Task: estimate the DD-r2SCAN result for Ni on Hf's site in monoclinic HfO2 (P21/c) (net spin 2 μB at charge +2 and 1 μB at charge +1) (remark: the same atoms are lower as another defect).
Answer: mass-weighted structural difference ΔQ = (Σ m<sub>i</sub> ΔR_i²)^½ between charge states +2 and +1 3.14 amu^½ Å and largest atom displacement on changing charge state, +2/+1 0.13 Å

Q: What does DD-r2SCAN give for the point defect Ge<sub>Si</sub> in beta-Si<sub>3</sub>N<sub>4</sub> (net spin 1 μB at charge -1 and 0 μB at charge -2) (remark: one charge is never the lowest (negative U); it has rearranged away from the named sites)?
A: The mass-weighted structural difference ΔQ = (Σ m<sub>i</sub> ΔR_i²)^½ between charge states -1 and -2 is 13.77 amu^½ Å and the largest atom displacement on changing charge state, -1/-2 is 1.56 Å.